YSc2Mg8 in #12 | DFT-r2SCAN | color coordinate L*: 85 | a* (CIELAB colour): -1 | CIELAB yellow-blue coordinate b*: 3 | CIELAB chroma C*: 3
LaPtAuIn in F-43m | DFT-r2SCAN | Au 5d PDOS per atom integrated over occupied states: 9.6 | Au 5d-band center vs. EF (occupied states): -4.77 eV | In 5s PDOS per atom integrated over occupied states: 1.3 | In 5s-band center vs. EF (occupied states): -5.51 eV | In 5p PDOS per atom integrated over occupied states: 2.0 | In 5p-band center vs. EF (occupied states): -3.10 eV
Cu3MnO6 in #14 | r2SCAN+U | ⟨V_Bader⟩(Cu): 8.6 Å^3 | ⟨V_Bader⟩(Mn): 6.5 Å^3 | ⟨V_Bader⟩(O): 10.7 Å^3
Ca2LaPd9 in #166 | DFT-r2SCAN | La 5d PDOS per atom integrated over occupied states: 1.9 | La 5d-band center vs. EF (occupied states): -2.72 eV | La 4f PDOS per atom integrated over occupied states: 0.2 | La 4f-band center vs. EF (occupied states): -2.11 eV | Pd 4d PDOS per atom integrated over occupied states: 9.4 | Pd 4d-band center vs. EF (occupied states): -2.65 eV
C10H16N4O5 in #15 | r2SCAN+rVV10 | average partial charge on carbon by Bader partitioning: 0.73 e | average partial charge on hydrogen by Bader partitioning: 0.28 e | average partial charge on oxygen by Bader partitioning: -1.27 e | average partial charge on nitrogen by Bader partitioning: -1.37 e
SmTiGe in P4/nmm | DFT-r2SCAN | intensity reflection coefficient at 450 nm: 46 % | intensity reflection coefficient at 550 nm: 46 % | intensity reflection coefficient at 633 nm: 46 % | intensity reflection coefficient at 650 nm: 45 %
MgV4S8 in P-1 | DFT-r2SCAN | m*_DOS (electrons): 5.4 m_e | CB effective density of states at 300 K: 3.1e+20 cm^-3 | CB1–CB2 separation within the CBM spin channel: 0.01 eV | ΔE from CBM to opposite-spin CBM: 0.29 eV | hole effective mass mp*: 1.4 m_e | m*_DOS,h: 0.92 m_e
TiTaMoO6 in #163 | r2SCAN+U | rate of change of the band gap with pressure: -11.8 meV/GPa | calculated band-gap deformation potential dE_g/d ln V: 2.18 eV | calculated hydrostatic deformation potential of the lowest direct gap (dE/d ln V): 1.76 eV | volume scaling exponent of the magnetic moment: 0.26 | K: 185 GPa
BiGa2AlO6 in #15 | DFT-r2SCAN | Ga 4p PDOS per atom integrated over occupied states: 0.8 | VBM-referenced center of mass of the occupied Ga 4p partial DOS: -3.61 eV | Al 3p PDOS per atom integrated over occupied states: 0.7 | VBM-referenced center of mass of the occupied Al 3p partial DOS: -3.66 eV | O 2p PDOS per atom integrated over occupied states: 5.0 | VBM-referenced center of mass of the occupied O 2p partial DOS: -2.54 eV
LaPd in Cmcm | DFT-r2SCAN | La-site Vzz: -2.97 ×10²¹ V/m² | quadrupole asymmetry parameter for lanthanum: 0.77 | La quadrupolar coupling magnitude: 14.8 MHz | max. NQR freq. (La): 2.98 MHz
LiBaGaN2 in #12 | DFT-r2SCAN | energy above hull (E_hull): 53 meV per atom | cohesion energy: 3.85 eV/atom | ρ: 5.62 g/cm^3
plutonium trifluoride in #194 | r2SCAN+U | opposite-spin valence band edge below the VBM: 3.67 eV | onset of opposite-spin states above the bottom of the conduction band: 1.74 eV
Ba2PdZn6 in #164 | DFT-r2SCAN | imaginary dielectric function ε2 (interband only) at 3 eV: 6.6 | imaginary dielectric function ε2 (interband only) at 5 eV: 3.6
La6RuIn2 in #189 | DFT-r2SCAN | worst-axis ρ0λ: 36.8 ×10⁻¹⁶ Ω m² | spin polarisation of the current: 22 %
Na2Mn2Se3 in #15 | r2SCAN shifted to the HSE06 gap | refractive index for 589 nm light polarised parallel to the a-axis: 2.34 | refractive index at 589 nm normal to the ab plane: 2.37 | real part of the refractive index for E ∥ b at 589 nm: 2.41
Ba2ZnBiAs in #11 | r2SCAN+rVV10 | electron effective mass along the b axis: 0.19 m_e | CB effective mass me* at 8° from the a* direction: 0.69 m_e | me* at 8° from c: 0.78 m_e
Mg3AgZn2 in #123 | DFT-r2SCAN | imaginary dielectric function ε2 (interband only) at 3 eV: 4.2 | imaginary dielectric function ε2 (interband only) at 5 eV: 1.6
KLi3Ni4F12 in #204 | r2SCAN+U shifted to the HSE06 gap | energy at which direct absorption first reaches 10 per micrometre: 6.63 eV | direct contribution to the absorption coefficient at 589 nm: 0.00 per μm | ideal solar conversion efficiency of a 0.5 micron thick PV cell without phonon-assisted absorption: 0.0 %
Ti2Mn2RhIrGe2 in #115 | DFT-r2SCAN | ⟨V_Bader⟩(Ti): 8.9 Å^3 | ⟨V_Bader⟩(Mn): 12.0 Å^3 | ⟨V_Bader⟩(Rh): 17.3 Å^3 | ⟨V_Bader⟩(Ir): 19.5 Å^3 | ⟨V_Bader⟩(Ge): 13.6 Å^3
KAgTeCl6 in P312 | r2SCAN+rVV10 | ⟨V_Bader⟩(K): 21.8 Å^3 | ⟨V_Bader⟩(Ag): 19.6 Å^3 | ⟨V_Bader⟩(Te): 17.3 Å^3 | ⟨V_Bader⟩(Cl): 33.5 Å^3
Zr4PtC2 in #63 | DFT-r2SCAN | ⟨V_Bader⟩(Zr): 13.9 Å^3 | ⟨V_Bader⟩(Pt): 28.5 Å^3 | ⟨V_Bader⟩(C): 15.5 Å^3
LaRuGeO in #129 | r2SCAN+rVV10 | intensity reflection coefficient at 450 nm: 31 % | intensity reflection coefficient at 550 nm: 35 % | intensity reflection coefficient at 633 nm: 28 % | intensity reflection coefficient at 650 nm: 25 %
germanium(IV) sulfate in #15 | DFT-r2SCAN | r2SCAN gap without SOC: 4.82 eV
ScZnSn in #194 | DFT-r2SCAN | Sn 5p PDOS per atom integrated over occupied states: 3.6 | Sn 5p-band center vs. EF (occupied states): -3.37 eV
Cu2C5NH4SBr in #7 | DFT-r2SCAN | N-site Vzz: -6.06 ×10²¹ V/m² | quadrupole asymmetry parameter for nitrogen: 0.06 | N quadrupolar coupling magnitude: 3.00 MHz | max. NQR freq. (N): 2.29 MHz | S-site Vzz: 17.0 ×10²¹ V/m² | quadrupole asymmetry parameter for sulfur: 0.39
SrMg5Ag2 in #71 | DFT-r2SCAN | Sr-site Vzz: 4.82 ×10²¹ V/m² | quadrupole asymmetry parameter for strontium: 0.03 | Sr quadrupolar coupling magnitude: 35.6 MHz | max. NQR freq. (Sr): 5.93 MHz | Ag-site Vzz: -2.60 ×10²¹ V/m² | quadrupole asymmetry parameter for silver: 0.27
Ni2P5O15 in #13 | DFT-HSE06 | calculated bandgap energy: 0.00 eV
BaSr2TiO5 in #71 | r2SCAN shifted to the HSE06 gap | n(0): 2.01 | high-frequency dielectric constant: 4.04 | refractive index at 589 nm: 2.06 | birefringence Δn at long wavelengths: 0.035 | Δn at 589 nm: 0.040 | Abbe value: 27
Rb2LiVCl6 in C2/m | r2SCAN+U | average partial charge on rubidium by Bader partitioning: 0.89 e | average partial charge on lithium by Bader partitioning: 0.91 e | average partial charge on vanadium by Bader partitioning: 1.79 e | average partial charge on chlorine by Bader partitioning: -0.75 e
Zr5Al11 in #99 | DFT-r2SCAN | intensity reflection coefficient at 450 nm: 53 % | intensity reflection coefficient at 550 nm: 55 % | intensity reflection coefficient at 633 nm: 56 % | intensity reflection coefficient at 650 nm: 56 %
C9H9F3N2O3S in #4 | r2SCAN+rVV10 | electron m* (∥ a): 20 m_e
Sc2RuAu in #123 | DFT-r2SCAN | V/N: 17.7 A^3/atom